DFT results

| compound | symmetry | case | method | result |
|---|---|---|---|---|
| C<sub>2</sub>Hf<sub>3</sub>Pb<sub>2</sub> | R-3m, #166 | - | DFT (r2SCAN) | magnetic moment 0.00 μB per atom |
| ClFO<sub>2</sub> | P1, #1 | - | r²SCAN+rVV10 | density 2.25 g cm⁻³; cohesive energy E<sub>c</sub> 2.28 eV per atom |
| Al<sub>2</sub>Cr<sub>4</sub>Cs<sub>3</sub>F<sub>21</sub> | Cmcm, #63 | - | r²SCAN+rVV10 | bulk elastic modulus 46 GPa |
| NaTiVO4 | P21/m | - | DFT (r2SCAN) | mean atomic volume 12.2 Å³/atom |
| BaFe<sub>7</sub>La | R-3m, #166 | - | DFT (r2SCAN) | heat of formation 0.32 eV per atom |
| KEuTi2O6 | P4/mmm | - | DFT (r2SCAN) | heat of formation -3.15 eV per atom |
| BaGe<sub>4</sub>Rh<sub>4</sub>Sr | P4/mmm, #123 | spin polarization neglected | DFT (r2SCAN) | bulk elastic modulus 77 GPa |
| Cu<sub>4</sub>F<sub>12</sub>K<sub>3</sub> | P4/mmm, #123 | - | DFT (r2SCAN) | heat of formation -2.23 eV per atom |